Cd substituting for Cu (next to 2 Co, 6 Cu and 6 Ti) in Ti4CoCu3 (P4mm) (1 in 12) was studied in SG4, where its N(E) within ~0.4 eV of EF equals 0.900 states/eV per atom.
Within DFT-PBEsol, ordered Sn2SbTe2.5Se1.5 (No. 1) is found to have an atomic volume of 31 Å^3/atom.
Within hybrid DFT (HSE06), CrPd6Zn (No. 47) is found to have a N(E) within ~0.4 eV of EF of 0.542 states/eV per atom, a spin polarisation near the Fermi level of -29.07 % and a largest atomic spin magnetic moment of 3.667 Bohr magnetons.
Within PET-OMAD-S (machine-learned potential), CdHg5Te6 (No. 157) is found to have an E_form of -0.2 eV atom⁻¹.
Cd2Mg3ZnO6 (No. 8) was studied in SCAN+rVV10 (remark: doubtful: it includes the strain energy of another functional's geometry), where its E_mix (ref. CdZn2O3 and CdMg2O3, both P21) equals -2.258 meV atom⁻¹.
Within SevenNet-0 (machine-learned potential), TiIrCoSi (No. 216) (remark: not the ground state) is found to have an atomic volume of 13 Å^3/atom.
Within DFT-PBEsol, CsAuClF2 (No. 12) is found to have a Debye temperature ΘD from the average sound velocity of 92.02 K.
Within hybrid DFT (HSE06), a (11-20)-oriented surface of YSc2S3 (No. 164) (slab thickness = 3.7 Å) is found to have a N(E) within ~0.2 eV of EF of 0.686 states/eV per atom.